RPBE//rev-vdW-DF2 predicts that the reaction Cu(hfac)2(g) + Si2H6(g) → Cu(s) + 2 SiH3OC(CF3)(CHC(CF3)(O))(g) (hfac: hexafluoroacetylacetonate) (remark: this method missed its lab check, putting depositions too far uphill) has a reaction energy (electronic) of -1.14 eV, a reaction free energy at 200 °C with each gas at 1 bar of -1.25 eV, a reaction free energy at 300 °C with each gas at 1 bar of -1.29 eV and a reaction free energy at 400 °C with each gas at 1 bar of -1.33 eV.
r2SCAN+rVV10//rev-vdW-DF2 gives the reaction 5 MoH2Cp2(g) + 3 SiHCl3(g) + 3 H2(g) → Mo5Si3(s) + 10 CpH(g) + 9 HCl(g) (remark: this method missed its lab check, putting depositions too far uphill) a reaction energy (electronic) of 5.53 eV, a reaction free energy at 200 °C with each gas at 1 bar of -0.44 eV, a reaction free energy at 300 °C with each gas at 1 bar of -1.75 eV and a reaction free energy at 400 °C with each gas at 1 bar of -3.02 eV.
RPBE//rev-vdW-DF2 gives the reaction Ru(hfac)2(CO)2(g) + 12 O3(g) + 5 H2(g) → Ru(s) + 6 CO2(g) + 6 CO(g) + 12 O2(g) + 12 HF(g) (hfac: hexafluoroacetylacetonate) (remark: this method missed its lab check, putting depositions too far uphill) a reaction energy (electronic) of -44.40 eV, a reaction free energy at 200 °C with each gas at 1 bar of -57.73 eV, a reaction free energy at 300 °C with each gas at 1 bar of -60.54 eV and a reaction free energy at 400 °C with each gas at 1 bar of -63.30 eV.
rev-vdW-DF2 gives the reaction Ru(dmbd)(CO)3(g) + AlH(CH3)2(g) → RuAl(s) + 25/14 CHCCCH(g) + 3 CO(g) + 5 H2(g) + 6/7 CH4(g) (dmbd: 2,3-dimethylbutadiene) (remark: this method missed its lab check, putting depositions too far uphill) a reaction energy (electronic) of 9.81 eV, a reaction free energy at 200 °C with each gas at 1 bar of 3.19 eV, a reaction free energy at 300 °C with each gas at 1 bar of 2.05 eV and a reaction free energy at 400 °C with each gas at 1 bar of 0.91 eV.
rev-vdW-DF2 predicts that the reaction MoH2Cp2(g) + 4 SiHCl3(g) → MoSi2(s) + 2 SiCl4(g) + 5 C2H2(g) + H2(g) + 4 HCl(g) (remark: this method missed its lab check, putting depositions too far uphill) has a reaction energy (electronic) of 12.28 eV, a reaction free energy at 200 °C with each gas at 1 bar of 6.81 eV, a reaction free energy at 300 °C with each gas at 1 bar of 5.78 eV and a reaction free energy at 400 °C with each gas at 1 bar of 4.75 eV.
r2SCAN+rVV10//rev-vdW-DF2 predicts that the reaction Ni(acac)2(g) + 2 BH3(g) → Ni(s) + 2 BH2OC(CH3)(CHC(CH3)(O))(g) + H2(g) (acac: acetylacetonate) (remark: this method missed its lab check, putting depositions too far uphill) has a reaction energy (electronic) of -3.90 eV, a reaction free energy at 200 °C with each gas at 1 bar of -3.74 eV, a reaction free energy at 300 °C with each gas at 1 bar of -3.72 eV and a reaction free energy at 400 °C with each gas at 1 bar of -3.70 eV.
optB88-vdW//rev-vdW-DF2 predicts that the reaction Co(iPr-amd)2(g) + 12 Zn(C2H5)2(g) → Co(s) + 12 Zn(g) + 30 C2H4(g) + 4 HCN(g) + 15 H2(g) (iPr-amd: N,N'-diisopropylacetamidinate) (remark: this method missed its lab check, putting depositions too far uphill) has a reaction energy (electronic) of 35.13 eV, a reaction free energy at 200 °C with each gas at 1 bar of -0.06 eV, a reaction free energy at 300 °C with each gas at 1 bar of -6.37 eV and a reaction free energy at 400 °C with each gas at 1 bar of -12.66 eV.
RPBE//rev-vdW-DF2 gives the reaction HfCpCl3(g) + SiH4(g) → HfSi(s) + CpH(g) + 3 HCl(g) (remark: this method missed its lab check, putting depositions too far uphill) a reaction energy (electronic) of 3.67 eV, a reaction free energy at 200 °C with each gas at 1 bar of 2.48 eV, a reaction free energy at 300 °C with each gas at 1 bar of 2.23 eV and a reaction free energy at 400 °C with each gas at 1 bar of 1.98 eV.
optB88-vdW//rev-vdW-DF2 gives the reaction Pt(CH3)2(CO)2(g) → Pt(s) + 1/3 C2H2(g) + 2 CO(g) + 4/3 CH4(g) (remark: this method missed its lab check, putting depositions too far uphill) a reaction energy (electronic) of 0.67 eV, a reaction free energy at 200 °C with each gas at 1 bar of -1.07 eV, a reaction free energy at 300 °C with each gas at 1 bar of -1.40 eV and a reaction free energy at 400 °C with each gas at 1 bar of -1.72 eV.
r2SCAN+rVV10//rev-vdW-DF2 predicts that the reaction Rh(hfac)(CO)2(g) + 1/2 N2H4(g) → Rh(s) + 2 CF3CHO(g) + HCN(g) + 2 CO(g) (hfac: hexafluoroacetylacetonate) (remark: this method missed its lab check, putting depositions too far uphill) has a reaction energy (electronic) of 3.63 eV, a reaction free energy at 200 °C with each gas at 1 bar of 0.49 eV, a reaction free energy at 300 °C with each gas at 1 bar of -0.10 eV and a reaction free energy at 400 °C with each gas at 1 bar of -0.67 eV.
optB88-vdW//rev-vdW-DF2 gives the reaction WBr5(g) + 5/2 H2O(g) → W(s) + 5/4 O2(g) + 5 HBr(g) (remark: this method missed its lab check, putting depositions too far uphill) a reaction energy (electronic) of 7.26 eV, a reaction free energy at 200 °C with each gas at 1 bar of 5.06 eV, a reaction free energy at 300 °C with each gas at 1 bar of 4.71 eV and a reaction free energy at 400 °C with each gas at 1 bar of 4.36 eV.
optB88-vdW//rev-vdW-DF2 gives the reaction Ir(acac)3(g) + 18 HCOOH(g) → Ir(s) + 33 CO(g) + 39/2 H2(g) + 9 H2O(g) (acac: acetylacetonate) (remark: this method missed its lab check, putting depositions too far uphill) a reaction energy (electronic) of 35.86 eV, a reaction free energy at 200 °C with each gas at 1 bar of 0.94 eV, a reaction free energy at 300 °C with each gas at 1 bar of -5.09 eV and a reaction free energy at 400 °C with each gas at 1 bar of -11.13 eV.